Within r2SCAN, the W₂B–β-Ga₂O₃(2̄01) interface is found to have an interfacial energy of 1.68 J/m^2.

Within r2SCAN, the Cr₃Ge–O-terminated diamond(110) interface is found to have an interfacial energy of -1.41 J/m^2.

Within r2SCAN, the Hf₅Sn₃–Si(110) interface is found to have an interfacial energy of 0.31 J/m^2.

Within r2SCAN, the interface between copper and iridium is found to have an interfacial energy of 0.65 J/m^2 and a work of separation W_sep of 3.437 J/m^2.

Within r2SCAN, the MgAu–ZnO(0001) interface is found to have an interfacial energy of -0.86 J/m^2.

Within r2SCAN, the Sc₃CoC₄–SiGe(001) interface is found to have an interfacial energy of 0.22 J/m^2.

V3Pd on Si(111) was studied in r2SCAN, where its interfacial energy equals -0.27 J/m^2.

Ru2Si on Si(111), with segregated Au was studied in r2SCAN, where its interfacial energy equals 0.21 J/m^2.

Within r2SCAN, the Zr₂Cu–ZnSe(001) interface is found to have an interfacial energy of -0.46 J/m^2.

the ZrB₂–O-terminated diamond(001) interface was studied in r2SCAN, where its interfacial energy equals -3.05 J/m^2.

Within r2SCAN, the TaPt₃–AlGaN₂(0001) interface is found to have an interfacial energy of 1.88 J/m^2.

Within r2SCAN, the PdCu₃–H-terminated diamond(110) interface is found to have an interfacial energy of 0.61 J/m^2.

Within r2SCAN, Gd on InGaP2(110) is found to have an interfacial energy of -3.40 J/m^2.

the Zr₅Si₃–GaN(0001̄) interface was studied in r2SCAN, where its interfacial energy equals 0.17 J/m^2.

YAu on α-Ga2O3(0001) was studied in r2SCAN, where its interfacial energy equals -5.37 J/m^2.

Within r2SCAN, BaSi on ZnO(10-10) is found to have an interfacial energy of -1.80 J/m^2.

the Mo₂B–Si(110) interface was studied in r2SCAN, where its interfacial energy equals 1.24 J/m^2.

Within r2SCAN, the ErAs–SiGe(110) interface is found to have an interfacial energy of 1.00 J/m^2.

Within r2SCAN, HfSi2 on Si(001), with segregated Bi is found to have an interfacial energy of 1.31 J/m^2.

Within r2SCAN, Y2In on In2AsP(001) is found to have an interfacial energy of -1.82 J/m^2.

Within r2SCAN, LaOs2 on 4H-SiC(0001) is found to have an interfacial energy of 1.09 J/m^2.

Within r2SCAN, the Ca₂In–4H-SiC(0001) interface is found to have an interfacial energy of 1.35 J/m^2.

Within r2SCAN, the Zr₂Cu–H-terminated diamond(110) interface is found to have an interfacial energy of 0.80 J/m^2.

Within r2SCAN, the PdTe–β-Ga₂O₃(100) interface is found to have an interfacial energy of 1.04 J/m^2.